Simulation summary

crystal	system	method	remark	minimum bond distance r_min(Cl–F) [Å]	distance from Cl to its farthest bonded F neighbor [Å]	Δz above the uppermost heavy atom of the adsorbate-free surface [Å]
Ir(111), with a quarter layer of O in fcc hollows (2×2)	Cl atom (in a molecule with no bond to the surface; bonded to 2 F) of intact adsorbed ClF3, coverage 0.98 per nm²	r²SCAN+rVV10	partly dissociated, with a bond stretched by over 18%; at best metastable, as a reacted form is lower	1.66	1.69	1.9